At the DFT (r2SCAN) level, triclinic Ba2Sr2Ti2Te3Se5 [P1] shows a formation energy per atom of -1.75 eV atom⁻¹. According to DFT (PBEsol), Ga2Al2P3Sb [R3m] has a formation energy per atom of -0.32 eV atom⁻¹.